First-principles data

Crystal; System; Theory; Remark; ¹⁷O QCC (C_Q) [MHz]
amorphous InGaZnO4; "O atom (bonded to 2 In and 2 Zn; 3.15 Å from the defect) at an O vacancy (charge +2; the missing O was bonded to 3 In and 1 Zn; nearest metals In at 2.2 Å, In at 2.4 Å, Zn at 2.5 Å, In at 2.5 Å and Zn at 3.1 Å)"; HSE06 on r2SCAN geometries; "such values missed their lab check; a learned potential made the glass; the sign means little, as η is near 1"; 3.98